DFT results

Task: estimate the HSE06 + SOC result for the aluminum antimonide/Ga0.4375Al0.5625Sb interface on InAs(001).
Answer: CBO (Ga0.4375Al0.5625Sb − AlSb) 0.005 eV, VBO (AlSb − Ga0.4375Al0.5625Sb) -0.201 eV, calculated Eg(AlSb) 1.419 eV and calculated Eg(Al0.5625Ga0.4375Sb) 1.224 eV